{"compound": "orthorhombic Sr3Al2SnGe", "space_group": "Imm2, no. 44", "system": "(100)-oriented surface, 4.3-Å-thick slab", "method": "GGA-PBEsol", "near-Fermi-level density of states (DOS, window half-width ≈ 0.2 eV) [states/eV per atom]": 0.912}
{"compound": "AgFeO2", "system": "slab model of the (001) surface, slab thickness of about 10 Å, indexed in the ordered cell, Ag atoms nearest the surface replaced with Na", "method": "r²SCAN", "near-Fermi-level density of states (DOS, window half-width ≈ 0.2 eV) [states/eV per atom]": 0.333, "spin polarisation of the electronic states near the Fermi level [%]": -8.18, "maximum atom-resolved spin moment [Bohr magnetons]": 4.014}
{"compound": "Sc3PdO", "system": "(100) film, about 9 Å thick (on the ordered crystal's own axes), with Bi for the outermost Sc", "method": "r²SCAN", "near-Fermi-level density of states (DOS, window half-width ≈ 0.2 eV) [states/eV per atom]": 0.590}
{"compound": "β-Cr2N", "system": "(10-10)-oriented surface, 16.3-Å-thick slab", "method": "GGA-PBEsol", "near-Fermi-level density of states (DOS, window half-width ≈ 0.2 eV) [states/eV per atom]": 0.973}
{"compound": "hexagonal NbInS2", "space_group": "P-6m2, no. 187", "method": "r²SCAN", "near-Fermi-level density of states (DOS, window half-width ≈ 0.2 eV) [states/eV per atom]": 0.346, "average v_F [10⁵ m/s]": 4.490}
{"compound": "tetragonal Ni2AuIn2", "space_group": "P4/mbm, no. 127", "system": "(100)-oriented surface, 3.4-Å-thick slab", "method": "r²SCAN", "near-Fermi-level density of states (DOS, window half-width ≈ 0.2 eV) [states/eV per atom]": 0.760}
{"compound": "trigonal ordered Hf0.5Ti1.5BiP", "space_group": "P3m1, no. 156", "system": "(11-20)-oriented surface, 7.3-Å-thick slab", "method": "r²SCAN", "near-Fermi-level density of states (DOS, window half-width ≈ 0.2 eV) [states/eV per atom]": 0.641}
{"compound": "Ta8Sn", "space_group": "I4/mmm", "system": "(110) surface, 20.8 Å film", "method": "GGA-PBEsol", "near-Fermi-level density of states (DOS, window half-width ≈ 0.2 eV) [states/eV per atom]": 1.049}
{"compound": "tetragonal BaFeRhAs2", "space_group": "I-4m2, no. 119", "system": "(100)-oriented surface, 7.9-Å-thick slab", "method": "HSE", "near-Fermi-level density of states (DOS, window half-width ≈ 0.2 eV) [states/eV per atom]": 0.313, "spin polarisation of the electronic states near the Fermi level [%]": 56.45, "maximum atom-resolved spin moment [Bohr magnetons]": 3.136}
{"compound": "HfGeTe", "system": "(100) film, about 10 Å thick, with Pb for the outermost Ge", "method": "r²SCAN", "near-Fermi-level density of states (DOS, window half-width ≈ 0.2 eV) [states/eV per atom]": 0.307}
{"compound": "tetragonal Mn2FeAl3", "space_group": "P4/mmm, no. 123", "system": "(110)-oriented surface, 8.0-Å-thick slab", "method": "vdW-DF", "near-Fermi-level density of states (DOS, window half-width ≈ 0.2 eV) [states/eV per atom]": 0.831, "spin polarisation of the electronic states near the Fermi level [%]": -40.86, "maximum atom-resolved spin moment [Bohr magnetons]": 2.776}
{"compound": "rhombohedral Ta7Ir6", "space_group": "R-3m, no. 166", "system": "(10-11)-oriented surface, 13.4-Å-thick slab", "method": "vdW-DF3-opt1", "near-Fermi-level density of states (DOS, window half-width ≈ 0.2 eV) [states/eV per atom]": 0.984}
{"compound": "TiNb", "system": "slab model of the (110) surface, roughly 14 Å in thickness, outermost Nb sites occupied by Zn", "method": "HSE", "near-Fermi-level density of states (DOS, window half-width ≈ 0.2 eV) [states/eV per atom]": 1.125}
{"compound": "tetragonal Ti4Mo", "space_group": "I4/m, no. 87", "method": "HSEsol", "near-Fermi-level density of states (DOS, window half-width ≈ 0.2 eV) [states/eV per atom]": 1.126}
{"compound": "rhombohedral Sn2Se3", "space_group": "R-3m, no. 166", "system": "isolated sheet, N = 3 layers", "method": "r²SCAN+D3(BJ)", "near-Fermi-level density of states (DOS, window half-width ≈ 0.2 eV) [states/eV per atom]": 0.352}
{"compound": "monoclinic Y5ZrN6", "space_group": "C2/m, no. 12", "system": "(010)-oriented surface, 10.2-Å-thick slab", "method": "r²SCAN", "near-Fermi-level density of states (DOS, window half-width ≈ 0.2 eV) [states/eV per atom]": 0.252}
{"compound": "SrAu2Zn2", "space_group": "I4/mmm", "system": "(100) surface, 8.4 Å film", "method": "r²SCAN+D3(BJ)", "remark": "doubtful", "near-Fermi-level density of states (DOS, window half-width ≈ 0.2 eV) [states/eV per atom]": 0.418}
{"compound": "LaAu2", "system": "slab model of the (110) surface, roughly 8 Å in thickness, outermost Au sites occupied by Pt", "method": "HSE", "near-Fermi-level density of states (DOS, window half-width ≈ 0.2 eV) [states/eV per atom]": 0.444}
{"compound": "tetragonal AuZn2Ga", "space_group": "P4/mmm, no. 123", "system": "(110)-oriented surface, 7.4-Å-thick slab", "method": "r²SCAN+SOC", "remark": "doubtful", "near-Fermi-level density of states (DOS, window half-width ≈ 0.2 eV) [states/eV per atom]": 0.275}
{"compound": "tetragonal SrNi2Ge2", "space_group": "I4/mmm, no. 139", "system": "(101)-oriented surface, 11.5-Å-thick slab", "method": "r²SCAN+rVV10", "near-Fermi-level density of states (DOS, window half-width ≈ 0.2 eV) [states/eV per atom]": 0.630}
{"compound": "tetragonal Pt8Ge", "space_group": "I4/mmm, no. 139", "system": "(001)-oriented surface, 7.9-Å-thick slab", "method": "HSE", "near-Fermi-level density of states (DOS, window half-width ≈ 0.2 eV) [states/eV per atom]": 0.526}
{"compound": "hexagonal BaRh2Sn", "space_group": "P6_3/mmc, no. 194", "method": "HSE", "near-Fermi-level density of states (DOS, window half-width ≈ 0.2 eV) [states/eV per atom]": 0.442}
{"compound": "Au8AgZn6", "space_group": "R-3", "system": "(10-11) surface, 11.9 Å film", "method": "HSE12s", "near-Fermi-level density of states (DOS, window half-width ≈ 0.2 eV) [states/eV per atom]": 0.244}
{"compound": "LaPtGa2", "system": "slab model of the (001) surface, slab thickness of about 9 Å, indexed in the ordered cell, Ga atoms nearest the surface replaced with Sn", "method": "HSE", "near-Fermi-level density of states (DOS, window half-width ≈ 0.2 eV) [states/eV per atom]": 0.600}